DFT results

Ba₂O₇Ra₂ [Cmmm, no. 65]
functional: r2SCAN+rVV10
volume: 19 Å³ per atom

CsCu₂S₄Ta(010) surface [Ama2, no. 40]
functional: r2SCAN+rVV10
semilocal ionisation energy: 4.35 eV
semilocal electron affinity: 2.04 eV

K2PdSnSe4 [I4/mcm]
functional: r2SCAN meta-GGA
shear modulus: 13 GPa
Young's modulus: 33 GPa

silica(001) surface [C2/m, no. 12]
functional: r2SCAN meta-GGA
ionization potential: 8.4 eV
experiment: SiO2 (amorphous): ionisation energy = 9.4 eV

MoO₆W [P1, no. 1], Cuᵢ
functional: r2SCAN meta-GGA
remark: may include the filling of a band
binding energy of one added Cu atom: -1.10 eV

Al₃C₅Hf₃ [P6₃/mmc, no. 194]
functional: r2SCAN meta-GGA
energy of formation: -0.7 eV per atom

LaRu₂Si₂ [I4/mmm, no. 139]
functional: r2SCAN meta-GGA
mean energy of a set of vacancies: 3.03 eV

Zn2P2Se6 [C2/m]
functional: vdW-DF3-opt2
energy of formation: -0.3 eV per atom

Sr2MgMoO6 [I4/m], (100) surface
functional: r2SCAN meta-GGA
ionization potential: 5.8 eV

Hf3Ge2B4 [P-3m1]
functional: r2SCAN meta-GGA
bulk modulus: 171 GPa

MoNbO₄ [P2₁, no. 4]
functional: r2SCAN+rVV10
net moment: 0.0 μB per atom

Bi₅Er₈Pb₃Te₂₄ [Cm, no. 8]
functional: r2SCAN+rVV10
energy of formation: -0.9 eV per atom

Ruddlesden–Popper O₁₀Ru₃Sr₄ [Cmce, no. 64]
functional: r2SCAN meta-GGA
remark: the magnetic order is undecided
net moment: 0.4 μB per atom

hafnium selenite [Pa3̄, no. 205]
functional: r2SCAN+rVV10
shear modulus: 8 GPa
Young's modulus: 24 GPa

Ba₅O₂Sb₂ [P4/mmm, no. 123]
functional: HSE06 hybrid DFT
calculated least direct gap: 0.88 eV

Ti3GeSi2 [Pnma]
functional: r2SCAN meta-GGA
volume: 15 Å³ per atom